Simulation summary

## RbBrF2 in R-3m, under biaxial strain of -2.25% in the (0001) plane
HSE06 results
calculated E_g (direct): 4.588 eV
strain-induced change in total energy: 1.542 meV atom⁻¹
half-trace of the in-plane stress tensor (compression negative): -0.406 GPa

## Sr4PbTeSe4 in I4/m
r²SCAN results
density: 5.207 g/cc
mean nearest-neighbour distance: 3.105 Å
lattice parameter a: 10.04 Å
c-axis length: 6.332 Å
average distance from Se to its 6 nearest neighbors: 3.156 Å
average distance from Te to its 6 nearest neighbors: 3.245 Å

## AlScIrPt in F-43m, on the lattice of MgScIrPt
r²SCAN results
N(E) within ~0.2 eV of E_F: 0.572 states/eV per atom
average electron speed at the Fermi level: 5.364 10⁵ m/s
unscreened plasma energy averaged over polarisation directions: 5.823 eV
direction-averaged ρλ: 9.515 10⁻¹⁶ Ω m²

## Ca4PBiO in I4mm
PBEsol results
Debye temperature from elastic constants: 340.2 K

## BaSr2S3 in P-3m1
r2SCAN+D3(BJ) results
heat of formation: -2.54 eV atom⁻¹

## PdNi2Ga in P4/mmm
r2SCAN+rVV10 results
V/N: 12.2 Å^3/atom

## AlGeO3 in P-31m, P = 2.5 GPa
evGW0@PBEsol results
calculated VBM–CBM gap: 6.45 eV

## NbIrAl2 in P4/mmm
r²SCAN results
V/N: 15.0 Å^3/atom